DFT results

γ-CuTi, under biaxial strain of -1.2% in the (100) plane / r²SCAN+D3(BJ)-ATM / electronic density of states near the Fermi level (within about 0.2 eV) 0.564 states/eV per atom / avg. Fermi velocity vF 3.996 10⁵ m/s / elastic strain energy 2.448 meV per atom / average of the two in-plane principal stresses (tension taken as positive) -2.434 GPa
MoP (space group P-6m2), +3% biaxial strain in the (11-20) plane / DFT-r2SCAN / electronic density of states near the Fermi level (within about 0.2 eV) 0.390 states/eV per atom / avg. Fermi velocity vF 6.178 10⁵ m/s / elastic strain energy 37.43 meV per atom / average of the two in-plane principal stresses (tension taken as positive) 13.44 GPa
AgY2ScC (space group P4/mmm), on the lattice of MgY2ScC / DFT-r2SCAN / electronic density of states near the Fermi level (within about 0.2 eV) 1.088 states/eV per atom
monoclinic Bi2In4Sr (space group No. 12) / N12 / electronic density of states near the Fermi level (within about 0.2 eV) 0.504 states/eV per atom
tetragonal Bi2Hf (space group No. 129) / DFT-HSE06 / electronic density of states near the Fermi level (within about 0.2 eV) 0.327 states/eV per atom
rhombohedral FTi (space group No. 166), under biaxial strain of -1% in the (0001) plane / HSE06+D3(BJ) / electronic density of states near the Fermi level (within about 0.2 eV) 0.240 states/eV per atom / avg. Fermi velocity vF 1.525 10⁵ m/s / elastic strain energy 2.501 meV per atom / average of the two in-plane principal stresses (tension taken as positive) -3.252 GPa
orthorhombic ordered Hf2.5Zr0.5GaN (space group No. 38) / DFT-PBEsol / electronic density of states near the Fermi level (within about 0.2 eV) 0.499 states/eV per atom / modulus of rigidity (Hill average) 102.5 GPa / Young's modulus (Voigt–Reuss–Hill average) 255.4 GPa / Poisson's ratio (Hill) 0.246 / longitudinal sound velocity vl (polycrystalline) 5.068 km s⁻¹ / isotropic aggregate VS 2.942 km s⁻¹
tetragonal Cu2HfLa (space group No. 123), with the lattice vectors of LaHfRh2 / HISS / electronic density of states near the Fermi level (within about 0.2 eV) 0.729 states/eV per atom / avg. Fermi velocity vF 5.030 10⁵ m/s
tetragonal ordered Ir2Ge0.5Si0.5 (space group No. 123) / DFT (LDA) / electronic density of states near the Fermi level (within about 0.2 eV) 0.867 states/eV per atom
cubic InPd3 (space group No. 221) / vdW-DF2 / electronic density of states near the Fermi level (within about 0.2 eV) 0.895 states/eV per atom
tetragonal AlPtRhTi (space group No. 119) / DFT-r2SCAN (remark: doubtful: the average over energy may be far from the value at the Fermi level itself, and can even change the other way) / electronic density of states near the Fermi level (within about 0.2 eV) 0.327 states/eV per atom
orthorhombic AuCaCuLa (space group No. 38) / HSE12s / electronic density of states near the Fermi level (within about 0.2 eV) 0.666 states/eV per atom / avg. Fermi velocity vF 4.081 10⁵ m/s
orthorhombic AlMo3Ru4 (space group No. 65) / AM05 / electronic density of states near the Fermi level (within about 0.2 eV) 0.643 states/eV per atom
hexagonal C2TiV (space group No. 194) / DFT-r2SCAN / electronic density of states near the Fermi level (within about 0.2 eV) 0.647 states/eV per atom
tetragonal Ga2VZn (space group No. 123) / MS2 / electronic density of states near the Fermi level (within about 0.2 eV) 0.411 states/eV per atom / avg. Fermi velocity vF 5.229 10⁵ m/s / spin polarization near EF 29.76 % / largest atomic spin magnetic moment 1.002 μB
monoclinic Ge2NbSi2Ti3 (space group No. 6) / DFT (LDA) / electronic density of states near the Fermi level (within about 0.2 eV) 0.560 states/eV per atom